Within RPBE on r²SCAN geometries, Ga diffusing by the vacancy mechanism in hexagonal CW (P-6m2, hexagonal) (substitutional on the C site, paired with V_C) (remark: the same calculation in r2SCAN missed its lab check) is found to have an activation energy for diffusion with a frozen-in vacancy concentration of 2.76 eV.

Be diffusing by the vacancy mechanism in tetragonal CNTi2 (I4_1/amd, tetragonal) (alloy with ordered site occupancy, diffusing atom at a Ti lattice site, forming a pair with a missing Ti atom) was studied in PBEsol on r²SCAN geometries (remark: the same calculation in r2SCAN missed its lab check), where its activation energy for diffusion with a frozen-in vacancy concentration equals 3.58 eV.